Computed values

| Crystal | Symmetry | Method | Nearest neighbours (Mg–Ni) [Å] | Nearest neighbours (Mg–Au) [Å] |
|---|---|---|---|---|
| Au1 Mg2 Ni1 | P4/mmm | DFT-r2SCAN | 2.66 | 2.80 |